the aqueous [In(C₂H₈N₂)₃]³⁺ ion (octahedral, singlet, ligand bound by 6 amine N; ligand, in any protonation state: ethylenediamine) was studied in B3LYP-D4/C-PCM with no outer waters, where its In–N(amine) distance equals 2.296 Å.
Within optB88-vdW on rev-vdW-DF2 geometries, an ordered monolayer of the thiol C8H18S (R-SH → RS* + H*, R = octyl, H* on a surface anion) on pristine MgO(100) (3.79 molecules/nm², 1 per cell) (remark: not checked against measurements; protons moved, so the layer isn't quite the equation's product) is found to have an energy change per molecule on reaction of the gas with the uncoated surface (negative if energy is released) of -1.41 eV.
Within DFT-r2SCAN, ZrN (#225) ((110)[1-10] shear with a fixed superimposed hydrostatic pressure of 8 GPa, other stresses relaxed to their hydrostatic values, stress and strain in excess of the hydrostatic preload) is found to have a lowest phonon frequency at 10.5% shear strain (small-supercell wavevectors, translational modes excluded, negative if imaginary) of 2.69 THz.
Within DFT-HSE06, a Sc vacancy (V_Sc) in cubic Sc₂O₃ (#206) (Sc site with O coordination number 6 and average bond distance 2.12 Å, supercell moment 1 μB for charge +2, 0 μB for charge +1) (remark: the same atoms are lower as another defect; the spin is unsure; may be a broken-symmetry spin state; such values missed their lab check) is found to have a lattice relaxation energy in charge state +2, starting from the relaxed structure of charge state +1 of 1.06 eV, a SHR in charge state +2, from the geometry of charge state +1 of 22, an energy of the effective phonon mode at charge +2, 1D configuration coordinate for the +2/+1 transition of 42 meV, a lattice relaxation energy in charge state +1, starting from the relaxed structure of charge state +2 of 1.29 eV, a SHR in charge state +1, from the geometry of charge state +2 of 24 and an energy of the effective phonon mode at charge +1, 1D configuration coordinate for the +2/+1 transition of 48 meV.
Within r2SCAN+rVV10, S/NiSi(010) (single adatom, clean surface, Pnma setting with b shortest) (remark: probably depends on the cell's size; the thin slab distorts; the surface is metastable, as it has a lower form) is found to have a nearest Si neighbor distance at the minimum-energy binding site of 2.21 Å, a vertical adatom height in the most favourable adsorption site, referenced to the clean surface's outermost atom of 1.39 Å, a Bader charge in the most favourable adsorption site of -1.16 e and an absolute Hirshfeld spin moment of the adatom at its most stable site of 0.00 Bohr magnetons.
The etch step (*Si)2SiBr2 + Br(g) → (*Si)SiBr3 + *Si• (Br• breaking the Si-Si back bond; once the site has reacted with 1 Br2) on mono-Br-terminated Si(100)-(2×1) (one Br bonded to each dimer atom) (surface unit cell of 1.18 nm²) was studied in r2SCAN+rVV10 (remark: includes the strain of a crowded layer; one ligand starts as a bridge to another atom; other bonds change too), where its d(Si–Br) of the new bond in the product equals 2.23 Å.
A Ga atom (bonded to 5 O; to 4 O without the defect; 1.83 Å from the defect) at an O vacancy with one H 3.9 Å away (charge +1; as H on metal; the missing O was bonded to 3 Ga; the metals nearest to the vacant site are Ga at 1.8 Å, Ga at 2.1 Å, Ga at 2.4 Å, Ga at 2.9 Å and Ga at 3.2 Å) in amorphous Ga-Zn oxide (Ga:Zn = 5:1) was studied in HSE06 on r2SCAN geometries (remark: such values missed their lab check; a learned potential made the glass), where its ⁷¹Ga quadrupole coupling C_Q (eQV_zz/h) equals -11.9 MHz.
Within r2SCAN+rVV10, the etch step (*N)2(*NH)Si(OCH3) + HF(g) → (*N)2(*NH)SiF + CH3OH(g) (HF replacing OCH3) on β-Si₃N₄(0001) with surface group densities of 6.0 nm⁻² for NH₂ and 6.0 nm⁻² for NH (1.50 nm² supercell) is found to have a zero-point vibrational energy (ZPVE) correction to the barrier height from the adsorbed state of 0.02 eV and a ZPE correction to the reactant adsorption energy of 0.03 eV.
the non-polar Pbcn phase of HfO₂ with 6.25% of the cations replaced by Al and 6.25% by Ta (epitaxially strained to the (001) plane of the polar phase at 0% biaxial strain, in its own lowest-energy orientation, single Hf₂₈Al₂Ta₂O₆₄ SQS) was studied in r2SCAN+rVV10 (remark: not checked against measurements), where its smallest pseudocubic lattice constant equals 4.979 Å, its median of the three pseudocubic lattice parameters equals 5.233 Å and its largest of the three pseudocubic cell lengths equals 5.567 Å.
Within PBE0-D3(BJ)/SMD//B3LYP-D4, the aqueous cleavage of the Si-N bond of Si(NHSiH3)(NH2)2-NH2 (a cluster model of silicon nitride) by HF with HCl (3 further explicit waters, etchant at 1 mol/L, its parts already together, associative path) (remark: this method missed its lab check; in ωB97M-V/SMD it lies below a neighboring minimum, so is no barrier from that side) is found to have a ΔG‡ of TS2 (2 H transfers) measured from the separated reactants at 25 °C of -56.1 kJ/mol.
Within DFT (LDA), the rutile phase of TiO₂ ((110) film, 0% biaxial strain, space group P42/mnm, ideal rutile axes with a ≤ b) (remark: the same calculation in r2SCAN+rVV10 missed its lab check; r2SCAN+rVV10 missed a lab check of how strain shifts anatase's soft mode; undoped rutile TiO2 comes out much too soft) is found to have a relative contribution of the soft mode to the lattice dielectric constant along a of 0.97 and a relative weight of the soft mode in the phonon part of the permittivity (E ∥ b) of 0.97.
A C atom (bonded to H, 2 C and Ru; one of 8 alike) of intact adsorbed RuCp2 on clean m-HfO₂(001) (at a coverage of 0.95/nm²) was studied in HSE06 ΔSCF on r2SCAN+rVV10 geometries (remark: its lab check passed, but had no case like this; the surface is metastable, as it has a lower form; a bond of the surface opens), where its BE(C 1s) relative to E_vac of the surface prior to adsorption (single-line experimental calibration) equals 290.75 eV.
Sb-substituted anatase TiO₂ (I41/amd) ([Sb] = 4.6×10²⁰ cm⁻³, 1.56% of Ti sites) (non-SOC calculation, ordered array of neutral impurities, host at its undoped r2SCAN lattice constants) was studied in TASK on r2SCAN geometries (remark: not checked against measurements), where its Fermi level position above the CBM (pristine host, same electron density, compensating jellium) equals 0.201 eV.
aqueous [Pd(C2H8N2)(OH)(H2O)]⁺ (square planar, singlet, ligand bound by 2 amine N; ligand, in any protonation state: ethylenediamine) was studied in B3LYP-D4/C-PCM with no outer waters, where its shortest Pd–amine N bond distance equals 2.032 Å, its longest bond length from Pd to the ligand's amine N equals 2.074 Å, its length of the Pd–O(H) bond equals 1.997 Å and its palladium–water bond length equals 2.112 Å.
the dissociation of adsorbed CF₃C(O)O into adsorbed CF₂C(O)O and F on O-precovered Ir(111) (5.8 O atoms per nm²) (1.03 nm² surface supercell) was studied in optB88-vdW//rev-vdW-DF2 (remark: not checked against measurements), where its reaction energy with each species adsorbed separately equals 0.63 eV.
gaseous NiHF (name: fluorohydridonickel) was studied in binary-encounter-Bethe (BEB) theory on Hartree-Fock orbitals with an ωB97M-V threshold (remark: not checked against measurements; its ionization threshold is unsure), where its total electron-impact ionization cross section Q_ion(15 eV) equals 0.351 Å².
Co randomly substituted for Al in Al (#225) (concentration of 12.0 per 100 lattice sites, magnetic moments initialized parallel) was studied in LDA on PBEsol geometries, where its Fermi-level DOS per atom equals 0.42 states/(eV atom).
the reaction Ru(acac)2(CO)2* + H* → Ru(acac)(CO)2* + Hacac* on Al/Ru-terminated RuAl(110) (Hacac: acetylacetone (enol), acac: acetylacetonate) was studied in harmonic transition-state theory on rev-vdW-DF2 (remark: this method missed its lab check on barriers; the saddle is only one stage's, and another may be higher; DFT didn't follow the whole path), where its log10(kf/s⁻¹) at 200 °C, per site at unit coverages equals -10.6, its log10(kf/s⁻¹) at 300 °C, per site at unit coverages equals -6.2, its log10(kf/s⁻¹) at 400 °C, per site at unit coverages equals -3.1 and its 300 °C reverse rate constant per site at unit coverages, log10(k/s⁻¹) equals -12.6.
Interstitial F at the perfect screw dislocation in GaAs (#216) (Burgers vector 1/2⟨110⟩, line along ⟨110⟩, core structure: glide set, reconstructed with a double period, one defect per 16.0 Å of line) was studied in DFT-r2SCAN, where its F nearest-neighbour distance at the dislocation core (q = +1) equals 1.98 Å, its Löwdin atomic charge of F at the dislocation core (defect charge state +1) equals -0.46 e, its separation between the most favourable binding site and the centre of the dislocation core in charge state +1 equals 0.7 Å and its Voronoi excess volume, before segregation, of its most favourable core site at charge +1 equals 3.7 %.
Ga-substituted Pbca ZrO₂ (antipolar orthorhombic), Ga/(all cations) = 6.25%, compensating O vacancy site fraction = 1.56% (epitaxially strained to the (111) plane of the polar phase at -2% biaxial strain, in its own lowest-energy orientation, single Zr₃₀Ga₂O₆₃ SQS) was studied in r2SCAN+rVV10, where its average AIM (Bader) charge of Ga equals 2.01 e, its average AIM (Bader) charge of Zr equals 2.68 e and its average AIM (Bader) charge of O equals -1.34 e.
Within DFT-r2SCAN, the O–Al complex (Oᵢ–Al_Ga) in InGaZnO₄ (#10) (ordered cation arrangement, net magnetization 1 μB (q = -1), 0 μB (q = -2), local-minimum rather than ground-state structure for q = -2) (remark: one charge is never the lowest (negative U); the pair isn't bound at some charges) is found to have a generalized coordinate change ΔQ, charge states -1/-2 of 5.84 amu^½ Å and a ΔR_max between charge states -1 and -2 of 0.66 Å.
A surface Al atom (bonded to 3 O, and to Cl of the adsorbate; 1.7 Å below the adsorbate-free surface's top heavy atom) beside reacted SiH2Cl2 (split into ClH3OSi (with OH from the slab, with no bond to the surface) and Cl (on Al)) on hydroxylated α-Al2O3(0001), with 5.1 terminal OH and 5.1 bridging OH per nm² (coverage 0.73 per nm²) was studied in r2SCAN ΔSCF on r2SCAN+rVV10 geometries (remark: its lab check passed, but had no case like this; other products may be lower), where its ΔBE(Al 2p3/2) vs. the substrate peak equals 0.05 eV, its Al 2p3/2 initial-state shift vs. the substrate line equals -0.16 eV and its final-state contribution to the Al 2p3/2 core-level shift relative to the substrate peak equals 0.21 eV.
wurtzite-structure AlN containing 8.33 at.% magnesium and 8.33 at.% titanium relative to total cations ((0001) film biaxially strained by -1%, one Al₄₀Mg₄Ti₄N₄₈ SQS, P reversal in 48 f.u., lowest path found, path unconstrained) was studied in r2SCAN+rVV10, where its transition-state cell volume normalised by the number of cation sites equals 21.40 Å³, its axial ratio c/a of the saddle-point configuration equals 1.635 and its theoretical band gap Eg (at the transition state) equals 2.23 eV.
Within transition-state theory with Eckart tunneling on PW6B95-D3(BJ)//ωB97X-D3(BJ), the gas-phase oxidative addition Ru(C2H5)Cp(CO) + HBr → RuH(C2H5)CpBr(CO) (remark: the same calculation in ωB97M-V missed its lab check on rates; may be far slower at low pressure) is found to have a base-10 logarithm of the limiting high-pressure rate constant k∞ in cm³ molecule⁻¹ s⁻¹ at 100 °C of -16.6, a base-10 logarithm of the limiting high-pressure rate constant k∞ in cm³ molecule⁻¹ s⁻¹ at 200 °C of -15.8, a base-10 logarithm of the limiting high-pressure rate constant k∞ in cm³ molecule⁻¹ s⁻¹ at 300 °C of -15.2 and a base-10 logarithm of the limiting high-pressure rate constant k∞ in cm³ molecule⁻¹ s⁻¹ at 400 °C of -14.8.
Vacancy-assisted Pd migration in NiSi₂ (#225) (substitutional on the Si site, paired with V_Si) was studied in DFT-r2SCAN, where its q_Bader(Pd) at the transition state equals -0.30 e, its m_Pd at the TS equals 0 Bohr magnetons, its V_rel (saddle point) equals -6.0 Å³, its d_min(Pd-Ni) at the TS equals 2.42 Å and its d_min(Pd-Si) at the TS equals 2.45 Å.
Within harmonic transition-state theory on optB88-vdW//rev-vdW-DF2, the reaction Zr(CH3O)(MeCp)2(CH3)* + H* → Zr(MeCp)2(CH3)* + CH3OH* on Al-terminated D023-ZrAl3(110) (remark: the same calculation in rev-vdW-DF2 missed its lab check on barriers; the saddle is only one stage's, and another may be higher; the barrier may be too low, as DFT didn't follow the whole path; DFT didn't follow the whole path) is found to have a log10(kf/s⁻¹) at 200 °C, per site at unit coverages of -13.1, a log10(kf/s⁻¹) at 300 °C, per site at unit coverages of -8.4, a log10(kf/s⁻¹) at 400 °C, per site at unit coverages of -5.1 and a 300 °C reverse rate constant per site at unit coverages, log10(k/s⁻¹) of -0.5.
gaseous Nb(NtBu)F2 (name: (tert-butylimido)difluoroniobium) was studied in binary-encounter-Bethe (BEB) theory on G0W0 levels//ωB97X-D3(BJ) (remark: not checked against measurements), where its k_ion (Maxwellian electrons, kBT = 2 eV) equals 4.9e-16 m³/s, its k_ion (Maxwellian electrons, kBT = 3 eV) equals 3.8e-15 m³/s, its k_ion (Maxwellian electrons, kBT = 5 eV) equals 2.5e-14 m³/s and its k_ion (Maxwellian electrons, kBT = 10 eV) equals 1.3e-13 m³/s.
CH₃ on EtCp-precovered Rh(111) (1.9 EtCp/nm²) (1.57 nm² surface supercell) was studied in rev-vdW-DF2 (remark: this method missed its lab check on clean surfaces), where its ΔE_ads (negative for stable adsorption) equals -1.99 eV.
Within r2SCAN+rVV10//rev-vdW-DF2, NH adsorbed on Al/Ni-terminated NiAl(110) precovered with 7.5 Al(CH3) per nm² (0.94 nm² cell) (remark: the same calculation in rev-vdW-DF2 missed its lab check on clean surfaces; an adsorbed state may be short-lived) is found to have a formation energy with NH₃(g) and H₂(g) as reference states of 0.26 eV and a ΔE_ads relative to the clean surface (positive = weaker adsorption) of 0.61 eV.
InAlP₂ (space group P-4m2) in which Si replaces 6.25% of the Al atoms (6.8×10²⁰ cm⁻³) (ordered alloy supercell, periodic charge-neutral doping, pristine r2SCAN lattice constants, SOC not included) was studied in HSE06 on r2SCAN geometries (remark: this method missed its lab check), where its optical effective mass for the same electron doping modeled by a rigid Fermi-level shift in the undoped host equals 0.430 m0 and its bare plasma energy for the same number of electrons in the rigid bands of the undoped host equals 1.48 eV.
Within HSE06 ΔSCF, a Zn atom (bonded to 5 O at 1.94 to 2.29 Å; 3.4 Å from the defect's centre; 0.5 Å into the amorphous InGaZnO4 from the interface) at C on O's site with added H (charge +5; 2.7 Å into the amorphous InGaZnO4 from the interface) in a stack of amorphous Al₂O₃ on an amorphous InGaZnO₄ substrate (remark: atoms' shifts narrowly missed their lab check; one small model of the interface; includes a wider rearrangement of the stack; atoms move off their sites) is found to have a Zn 2p core-electron binding energy shift (ΔCEBE), zeroed at the interior average of the amorphous InGaZnO₄ film without the defect of 1.68 eV.
The H–F complex (Hᵢ–F_O) in HfSiO₄ (#141) (charge -1, spin 1/2, about C1 symmetry, nucleus: Si with 1 H at 1.47 Å, 3 O at 1.65 to 1.67 Å and 1 F at 1.98 Å, 3.59 Å from the atom with the most spin) was studied in r2SCAN on HSE06 geometries (remark: this charge is never the stable one; the isotropic part lacks core polarization), where its isotropic hyperfine interaction with the ²⁹Si nucleus equals -132 MHz and its anisotropic ²⁹Si hyperfine constant b (A∥ = a + 2b) equals -3.17 MHz.